{"compound": "amorphous Ga-Zn oxide (Ga:Zn = 2:1)", "system": "Ga atom (bonded to 5 O; 2.70 Å from the defect) at interstitial H (charge -1; as a hydroxyl; nearest metals Ga at 2.4 Å, Zn at 2.5 Å, Zn at 2.6 Å, Zn at 2.6 Å and Ga at 2.7 Å)", "method": "HSE06 on r2SCAN geometries", "remark": "such values missed their lab check; a learned potential made the glass; metals trap two of the electrons; includes a lasting rearrangement of the glass", "⁷¹Ga quadrupole coupling C_Q (eQV_zz/h) [MHz]": -10.4}
{"compound": "amorphous form of Ga2O3", "system": "Ga atom (bonded to 4 O; 2.55 Å from the defect) at an O vacancy (charge +2; the missing O was bonded to 3 Ga; nearest metals Ga at 2.0 Å, Ga at 2.2 Å, Ga at 2.6 Å, Ga at 3.1 Å and Ga at 3.4 Å)", "method": "LAK on r2SCAN geometries", "remark": "such values missed their lab check; a learned potential made the glass", "⁷¹Ga quadrupole coupling C_Q (eQV_zz/h) [MHz]": 32.8}
{"compound": "amorphous In-Ga oxide (In:Ga = 1:2)", "system": "Ga atom (bonded to 4 O; 3.54 Å from the defect) at an O vacancy with one H 4.3 Å away (charge +1; as H on metal; the missing O was bonded to 1 In and 2 Ga; the metals nearest to the vacant site are Ga at 1.9 Å, In at 2.0 Å, Ga at 2.3 Å, In at 2.9 Å and Ga at 3.5 Å)", "method": "LAK on r2SCAN geometries", "remark": "such values missed their lab check; a learned potential made the glass", "⁷¹Ga quadrupole coupling C_Q (eQV_zz/h) [MHz]": 12.5}
{"compound": "amorphous InGaO_x (In/Ga = 1/5)", "system": "Ga atom (bonded to 4 O; 3.73 Å from the defect) at interstitial H (charge +1; as a hydroxyl; nearest metals Ga at 2.4 Å, Ga at 2.5 Å, Ga at 2.7 Å, Ga at 2.7 Å and In at 3.5 Å)", "method": "LAK on r2SCAN geometries", "remark": "such values missed their lab check; a learned potential made the glass; includes a lasting rearrangement of the glass; the sign means little, as η is near 1", "⁷¹Ga quadrupole coupling C_Q (eQV_zz/h) [MHz]": 15.8}